Simulation summary

Within r²SCAN+rVV10, against HSE06's band edges, a H_i center in K3Na2In4I9 (space group I4/mmm) is found to have a donor ionization energy of 1.49 eV, an EA − EV of 0.39 eV, a min(ET − EV, EC − ET) for the deepest defect level of 0.39 eV and a H⁺ interstitial formation energy at the valence band edge of 1.59 eV.

Within r²SCAN, against HSE06's band edges, a H_i center in MgZnTeSe (space group R3m) is found to have a donor ionization energy of 1.25 eV, a min(ET − EV, EC − ET) for the deepest defect level of 0.92 eV, an EA − EV of 0.92 eV and a H⁺ interstitial formation energy at the valence band edge of 1.31 eV.

A H_i center in tungsten dinitride (space group P63/mmc) was studied in r²SCAN, against HSE06's band edges, where its donor ionization energy equals 0.04 eV, its min(ET − EV, EC − ET) for the deepest defect level equals 0.04 eV and its H⁺ interstitial formation energy at the valence band edge equals 2.23 eV.

A Li_i center in YBiAl2O6 (space group Pmn21) was studied in r²SCAN, against HSE06's band edges, where its donor ionization energy equals 0.60 eV, its EA − EV equals 3.74 eV and its min(ET − EV, EC − ET) for the deepest defect level equals 0.60 eV.

Within r²SCAN, against HSE06's band edges, a N_O center in alamosite (lead(II) metasilicate) is found to have a donor ionization energy of 4.14 eV, an EA − EV of 1.62 eV and a depth of the deepest N level of 1.62 eV.

A Co_Ca center in Ca5Zn3Ge4O16 (space group P-1) was studied in r²SCAN, against HSE06's band edges, where its donor ionization energy equals 2.84 eV and its depth of the deepest Co level equals 1.76 eV.

Interstitial H in TaS2Br2 (space group C2/m) was studied in r²SCAN+rVV10, against HSE06's band edges, where its donor ionization energy equals 2.26 eV, its EA − EV equals 0.98 eV, its min(ET − EV, EC − ET) for the deepest defect level equals 0.98 eV and its H⁺ interstitial formation energy at the valence band edge equals 1.43 eV.

Within r²SCAN, against HSE06's band edges, an Ag_i center in scheelite-type hafnium(IV) silicate is found to have a donor ionization energy of 1.15 eV, an EA − EV of 5.58 eV and a min(ET − EV, EC − ET) for the deepest defect level of 1.86 eV.

Interstitial Au in Ca3(PO4)2 (space group R-3m) was studied in r²SCAN, against HSE06's band edges, where its donor ionization energy equals 2.87 eV, its EA − EV equals 4.61 eV and its min(ET − EV, EC − ET) for the deepest defect level equals 2.87 eV.

Within r²SCAN, against HSE06's band edges, a H_i center in Ca3SnO (space group R-3m) is found to have a donor ionization energy of 1.01 eV, an EA − EV of 0.01 eV, a min(ET − EV, EC − ET) for the deepest defect level of 0.01 eV and a H⁺ interstitial formation energy at the valence band edge of 1.14 eV.

Within r²SCAN, against HSE06's band edges, a Cl_O center in CaHf2GeO7 (space group Cmcm) is found to have a donor ionization energy of 1.24 eV, an EA − EV of 4.89 eV and a min(ET − EV, EC − ET) for the deepest defect level of 1.24 eV.

Within r²SCAN+rVV10, against HSE06's band edges, a Ge_As center in BiAs3O6 (space group P21) (remark: relaxed again to a b axis 7% shorter than its try's) is found to have a donor ionization energy of 2.28 eV, an EA − EV of 1.86 eV and a min(ET − EV, EC − ET) for the deepest defect level of 1.86 eV.

A Cl_i center in BeSiO3 (space group Ibam) was studied in r²SCAN, against HSE06's band edges, where its donor ionization energy equals 5.01 eV, its EA − EV equals 3.18 eV and its min(ET − EV, EC − ET) for the deepest defect level equals 3.18 eV.

Within r²SCAN+rVV10, against HSE06's band edges, interstitial H in Se6S (space group C2) (remark: relaxed again to a b axis 14% shorter than its try's) is found to have a donor ionization energy of 1.21 eV, an EA − EV of 0.71 eV, a min(ET − EV, EC − ET) for the deepest defect level of 0.71 eV and a H⁺ interstitial formation energy at the valence band edge of 0.90 eV.

A H_i center in RuPSe (space group P21/c) was studied in r²SCAN, against HSE06's band edges, where its donor ionization energy equals 0.39 eV, its EA − EV equals 1.64 eV, its min(ET − EV, EC − ET) for the deepest defect level equals 0.39 eV and its H⁺ interstitial formation energy at the valence band edge equals 0.61 eV.

Within r²SCAN, against HSE06's band edges, a P_S center in KDyS2 (space group R-3m) (remark: 4f levels left out) is found to have a donor ionization energy of 2.50 eV, a dopant acceptor ionisation energy from the valence-band edge of 1.31 eV and a min(ET − EV, EC − ET) for the deepest defect level of 1.31 eV.

Interstitial H in InI (space group Fm-3m) was studied in r²SCAN, against HSE06's band edges, where its donor ionization energy equals 1.20 eV, its EA − EV equals 0.53 eV, its min(ET − EV, EC − ET) for the deepest defect level equals 0.53 eV and its H⁺ interstitial formation energy at the valence band edge equals 1.19 eV.

Within r²SCAN, against HSE06's band edges, a K_i center in orthorhombic samarium monoaluminate (remark: 4f levels left out) is found to have a donor ionization energy of 1.43 eV and a min(ET − EV, EC − ET) for the deepest defect level of 1.43 eV.

A H_i center in CuHgTeBr (space group Pmma) was studied in r²SCAN, against HSE06's band edges, where its donor ionization energy equals 1.03 eV, its EA − EV equals 0.75 eV, its min(ET − EV, EC − ET) for the deepest defect level equals 0.75 eV and its H⁺ interstitial formation energy at the valence band edge equals 0.90 eV.

Interstitial H in BeSiP2 (space group Pna21) was studied in r²SCAN+rVV10, against HSE06's band edges, where its donor ionization energy equals 0.85 eV, its EA − EV equals 1.02 eV, its min(ET − EV, EC − ET) for the deepest defect level equals 0.85 eV and its H⁺ interstitial formation energy at the valence band edge equals 1.09 eV.

A H_i center in CuHgBe2InTe5 (space group P1) was studied in r²SCAN, against HSE06's band edges, where its donor ionization energy equals 0.96 eV, its EA − EV equals 0.77 eV, its min(ET − EV, EC − ET) for the deepest defect level equals 0.77 eV and its defect formation energy of the +1 hydrogen interstitial at the valence band edge with respect to gaseous H2 equals 1.12 eV.

A Mn_Ge center in germanium disulphide (space group I-42d) was studied in r²SCAN, against HSE06's band edges, where its donor ionization energy equals 2.95 eV, its depth of the deepest Mn level equals 1.41 eV and its EA − EV equals 1.41 eV.

Interstitial Na in coesite (SiO2) (space group C2/c) was studied in r²SCAN, against HSE06's band edges, where its donor ionization energy equals 1.42 eV and its min(ET − EV, EC − ET) for the deepest defect level equals 1.42 eV.

N on O's site in TaBO4 (space group I41/amd) was studied in r²SCAN, against HSE06's band edges, where its donor ionization energy equals 4.01 eV, its EA − EV equals 2.21 eV and its depth of the deepest N level equals 2.21 eV.

A H_i center in Cu2CdSiSe4 (space group I-42m) was studied in r²SCAN, against HSE06's band edges, where its donor ionization energy equals 0.61 eV, its EA − EV equals 0.90 eV, its min(ET − EV, EC − ET) for the deepest defect level equals 0.61 eV and its H⁺ interstitial formation energy at the valence band edge equals 1.02 eV.

Within r²SCAN, against HSE06's band edges, a H_i center in CuBe2InTe4 (space group I-42m) is found to have a donor ionization energy of 0.98 eV, an EA − EV of 0.59 eV, a min(ET − EV, EC − ET) for the deepest defect level of 0.59 eV and a H⁺ interstitial formation energy at the valence band edge of 1.41 eV.

Within r²SCAN, against HSE06's band edges, a Ni_Cu center in K4Cu2Te2S (space group C2/c) is found to have a donor ionization energy of 2.21 eV, an EA − EV of 2.17 eV, a min(ET − EV, EC − ET) for the deepest defect level of 0.66 eV, a defect luminescence band maximum of 1.77 eV and a classical capture barrier of 1.94 eV.

A H_i center in Be3SeS2 (space group Pmn21) was studied in r²SCAN, against HSE06's band edges, where its donor ionization energy equals 1.76 eV, its EA − EV equals 1.32 eV, its min(ET − EV, EC − ET) for the deepest defect level equals 1.32 eV and its H⁺ interstitial formation energy at the valence band edge equals 1.43 eV.

Interstitial Ru in beta-HfMo2O8 (space group C2/c) was studied in r²SCAN, against HSE06's band edges, where its donor ionization energy equals 0.68 eV, its min(ET − EV, EC − ET) for the deepest defect level equals 2.06 eV and its EA − EV equals 3.87 eV.